Calculated properties

Q: What does LDA give for rhombohedral In₃Al₂P₂As₃ [R3m] (+0.5% (0001) biaxial strain)?
A: The calculated E_gap is 0.29 eV.